We ran r2SCAN on HSE06 geometries on a Sn–C defect pair (SnSi–CO) in α-quartz silica in P3_221, #154 (charge +1, spin 1/2, about C1 symmetry, nucleus: O with 1 Si at 1.61 Å and 1 Sn at 1.97 Å, 2.83 Å from the atom with the most spin) (remark: this charge is never the stable one; in a test radical the isotropic part was over 25% off the all-electron value) and found that its ¹⁷O Fermi contact term is -11.4 MHz and its ¹⁷O dipolar hyperfine coupling T (A∥ = a_iso + 2T) is -0.65 MHz. When a single SnS2 sheet on a polar monolayer Ga2S3 substrate of the α-In2Se3 structure type (1×1 on 1×1 cells, the polar layer strained to fit, the polar layer's dipole towards SnS2, which lies on its fourfold side) is calculated with HSE06 on r2SCAN+rVV10 geometries (remark: not checked against measurements), the calculated band gap is 1.09 eV. When Ru thermal ALD on the Ru(10-15) surface with Ru(acac)3 as the precursor and O3 as the co-reactant (doses: 10 Pa for 2 s then 100 Pa for 10 s, with 5 s purges, acac: acetylacetonate) is calculated with a mean-field microkinetic model on optB88-vdW//rev-vdW-DF2 (worse than guessing on published processes) (remark: this model missed its lab check; every site acts as a step edge in the model; the precursor already loosens a ligand as it lands; the model has no sink for the precursor's carbon, so any that stays limits growth; saturation is unsure, as dense layers rebuild the surface; self-limited growth), the net Ru growth per cycle at 300 °C is 2.8 atoms/nm² and the net Ru growth per cycle at 400 °C is 2.6 atoms/nm². We ran r2SCAN+SOC on Pd2LaSi2 in I4/mmm, #139 (remark: not checked against measurements) and found that its Fermi surface area (both spin channels included) is 24.8 Å⁻², its vF (Fermi-surface average) is 6.71 ×10⁵ m/s and its electronic density of states at the Fermi energy, N(EF) is 0.450 states/(eV atom). When an isolated neutral Re–Bi atom pair (lowest electronic state found) is calculated with scalar-relativistic r2SCAN, the excitation energy from the lowest to the next electron configuration found at 2.2 Å is 0.20 eV and the excitation energy from the lowest to the next electron configuration found at 2.4 Å is 0.01 eV. We ran ωB97M-V/SMD//B3LYP-D4 on the aqueous cleavage of the Si-Cl bond of Si(SiH3)3-Cl (a cluster model of silicon after a halogen's etch) by water (helped by F⁻) (3 further explicit waters, etchant at 1 mol/L, direct path with no adduct) (remark: this method missed its lab check; rough, as its top isn't a saddle) and found that its activation free energy at 25 °C (largest rise from the reactants or any earlier minimum, on or off the pathway) is 63.0 kJ/mol, its per-bond log10 TST rate (rate in s⁻¹) for 1 M etchant at T = 25 °C is 1.7 and its log10 k_Eyring (second order, per bond, k in L mol⁻¹ s⁻¹, dilute limit, 25 °C) is 6.5. When a Ga atom (with a share of the trapped electrons; neighbours O at 1.89, 1.97 and 2.03 Å; nearest metal Zn at 2.46 Å; 2.71 Å from the defect) at interstitial H (charge -1; as a hydroxyl; nearest metals In at 2.6 Å, In at 2.6 Å, Ga at 2.7 Å, Ga at 2.8 Å and In at 2.8 Å) in amorphous InGaZnO4 of low density (5.24 g/cm³) is calculated with LAK ΔSCF on r2SCAN geometries (remark: not checked against measurements; a learned potential made the glass; metals trap two of the electrons, and in HSE06 such forms are almost never as stable as charge +1; without the cell's charged background, about 0.2 eV higher per unit of positive charge), the Ga 2p binding energy relative to the average for gallium in the defect-free film is -0.37 eV. We ran ωB97M-V/SMD//B3LYP-D4 with no outer waters on aqueous [MnCl2(OH)(H2O)]⁻ (tetrahedral, sextet) and found that its IAO partial charge of Mn is 1.32 e, its average net charge per Cl ligand from IAO population analysis is -0.80 e, its IAO charge on the water ligand is 0.08 e, its IAO fragment charge of the hydroxido ligand is -0.80 e, its highest IAO charge on any H atom is 0.434 e and its Nα − Nβ on Mn is 4.75. We ran rev-vdW-DF2//r2SCAN+rVV10 on the reaction Si-H* + GeH4 → Si-GeH3* + H2 on Si0.5Ge0.5(100)(2×1) at 1 ML H coverage (one H on each dimer atom) (1.22 nm² cell) (remark: r2SCAN+rVV10 missed its lab check on barriers; one random arrangement of the alloy; other bonds change too) and found that its barrier height measured from the adsorbed state is 2.07 eV and its TS energy relative to separated reactants is 1.87 eV. We ran DFT (r2SCAN) on Al solute at the Σ3 (112)[1-10] STGB in fcc Ir (one solute atom per 0.72 nm²) (remark: only its sign was checked against measurements) and found that its Rice-Wang change in work of separation per solute atom, solute at its most stable site on either fracture surface (negative if embrittling) is -0.57 eV and its Δ(2γ_int), solute at its most stable site on either fracture surface is -0.13 J m⁻². When gaseous WCl5(NHMe) (name: pentachloro(methylamido)tungsten) is calculated with ωB97X-D3(BJ), the Hirshfeld atomic charge of W is 0.59 e, the lowest Cl Hirshfeld atomic charge is -0.15 e, the Hirshfeld charge of the most positive chlorine atom is -0.08 e and the Hirshfeld charge on the methylamido ligand is 0.06 e. We ran HSE06 on r2SCAN+rVV10 geometries on a free-standing (112) slab of tetragonal (P42/nmc) HfO2 with 8 cation layers (indexed on a 3.6 × 3.6 × 5.2 Å cell, with 1 × (O replaced by 2 F) on each face per 36 Å² cell) (remark: not checked against measurements; it may have no barrier to the lower form; only metastable) and found that its surface energy σ (mean of both faces, relative to the crystal and free HF and H2O at 0 K) is 0.18 J m⁻², its ΔE vs. bulk m-phase (P21/c) and free HF and H2O at 0 K is 207.3 meV per cation, its ΔE_rxn per O exchanged for 2 F (clean-slab reference, HF consumed, H2O formed, negative if favored) is -3.409 eV, its magnitude of the vacuum-level step across the film is 0.02 eV and its ionization potential change ΔI compared with the bare slab (bulk valence band top to vacuum level, both faces averaged) is 3.02 eV. We ran binary-encounter-Bethe (BEB) theory on Hartree-Fock orbitals with an ωB97M-V threshold on gaseous Hf(EtCp)(NMe2)3 (name: tris(dimethylamido)(ethylcyclopentadienyl)hafnium) (remark: not checked against measurements; Hartree-Fock's electronic state may differ from DFT's) and found that its total electron impact ionisation cross-section at 50 eV is 40.6 Å², its total electron impact ionisation cross-section at 70 eV is 43.3 Å², its total electron impact ionisation cross-section at 100 eV is 42.2 Å², its total electron impact ionisation cross-section at 200 eV is 33.6 Å², its total electron impact ionisation cross-section at 500 eV is 19.7 Å² and its total electron impact ionisation cross-section at 1000 eV is 12.0 Å². We ran optB88-vdW//rev-vdW-DF2 on SiI2CH3* → SiICH3* + I* on the Si-terminated (10-11) surface of hexagonal MoSi2 (remark: the same calculation in rev-vdW-DF2 missed its lab check; the surface itself rearranges) and found that its barrier height from the adsorbed reactant to the transition state is 0.16 eV. When substitutional Cu on the Ru site at the Σ3 (112)[1-10] symmetric tilt grain boundary of CsCl-type RuAl (one solute atom per 0.87 nm²) is calculated with DFT-PBEsol (remark: not checked against measurements), the E_seg at the most stable segregation site, relative to a substitutional site in bulk RuAl (negative if bound) is -0.15 eV. When the reaction [C4H11O3P]* + Mo(PhEt)2 → [C4H11O3P]Mo(PhEt)* + PhEt (Mo(PhEt)2 = bis(ethylbenzene)molybdenum) at a full inhibitor layer of butylphosphonic acid (bound by BuPO3H2 → PC4H10O3* + ½ H2; 5.4 per nm²) on clean W(110) (1.48 nm² cell, gas at 10 Pa) is calculated with transition-state theory on r2SCAN+rVV10 (remark: not checked against measurements; from a constrained structure, not a true saddle; with estimated vibrations), the Arrhenius activation energy at 250 °C, relative to the adsorbed state is 6.62 eV, the log10 A (s⁻¹), reaction from the adsorbed state, 250 °C is 11.6, the log10 k_fwd (k_fwd in s⁻¹, adsorbed reactant) at 250 °C is -52.1 and the log10 γ (γ = reaction probability per collision) at 250 °C is -65.5. When the initial uptake of tetrakis(dimethylamido)hafnium with no inhibitor on bare CoSi2(111), ending in a Si-Co-Si trilayer versus amorphous HfO2 with 6.7 OH per nm² (precursor at 10 Pa) is calculated with transition-state theory on rev-vdW-DF2//r2SCAN+rVV10 (no better than guessing on published processes) (remark: this method missed its lab check on sticking probabilities; first steps on ideal surfaces, not a film's selectivity; one patch of a glass that a learned potential made; this approach missed its lab check on selectivity; uptake on CoSi2(111) may be too high), the decimal log of the ratio of uptake rates on CoSi2(111) and on HfO2 at 150 °C is 0.0, the decimal log of the ratio of uptake rates on CoSi2(111) and on HfO2 at 250 °C is 0.0 and the decimal log of the ratio of uptake rates on CoSi2(111) and on HfO2 at 350 °C is 0.2. We ran DFT-PBEsol on the band of the bend of NH bonded to two Si (the lower in wavenumber of 2 such; one mode per cell) at the reacting site before the step N-H* + SiMe2(NMe2)2 → N-SiMe(NMe2)2* + CH4 on β-Si3N4(0001) with 6.0 NH2 and 6.0 NH per nm² (1.5 nm² cell) (remark: not checked against measurements; less sure, as it couples to atoms that were held; rough, from few k-points) and found that its in-plane infrared intensity Ix + Iy per cell is 11 km/mol. We ran ωB97X-D3(BJ) on gaseous GaCl(OH)⁻ (singlet, anion of: chloro(hydroxo)gallium) and found that its distance between Ga and Cl is 2.447 Å, its distance between Ga and O is 1.880 Å and its chlorine–gallium–oxygen angle is 93 °. We ran optB86b-vdW on a 0°-aligned H-MoTe2 homobilayer with the top layer's anions over the bottom layer's cations (AbA BcB) (sites lettered from the bottom, anions in capitals) (remark: not checked against measurements) and found that its electrostatic potential step Δφ across the slab (vacuum above minus below) is -56.6 mV, its interlayer shear mode (SM) frequency for rigid layers is 16.1 1/cm, its interlayer breathing mode of rigid layers is 24.4 1/cm, its VB1–VB2 splitting at K is 66 meV and its average electrostatic potential at the top-layer atoms relative to the bottom-layer atoms is -53.2 mV. When an In atom (bonded to 5 O; 3.87 Å from the defect) at interstitial H (charge -1; as H on metal; nearest metals In at 1.9 Å, In at 1.9 Å, Zn at 3.0 Å, Ga at 3.3 Å and In at 3.4 Å) in amorphous In-Ga-Zn oxide (In:Ga:Zn = 2:2:1) is calculated with HSE06 on r2SCAN geometries (remark: such values missed their lab check, which had only other elements; a learned potential made the glass; usually not the lowest form at this charge), the ¹¹⁵In nuclear quadrupole coupling constant (C_Q) is 240 MHz. When the etch step *TaCl4 + *Cl → TaCl5(g) (the Ta is an adatom, and takes Cl from the terrace) on Ta(110) with 0.8 Cl per nm² on its terrace (1.23 nm² cell) is calculated with rev-vdW-DF2//r2SCAN+rVV10 (remark: not checked against measurements; its electronic state is in doubt; the initial surface has a lower form), the ΔEr to the lowest-energy adsorbed product found is 0.59 eV. When the electron-induced dipolar dissociation of gaseous GeCl(OH)2 into Cl⁻ and Ge(OH)2⁺ is calculated with r2SCAN-D4//ωB97X-D3(BJ) (remark: not checked against measurements), the thermochemical threshold Eth(0 K) is 8.02 eV. When Al_Mo in free-standing monolayer 2H-MoS2 is calculated with r2SCAN+rVV10, the stable charge state at midgap Fermi level is 0.00 e.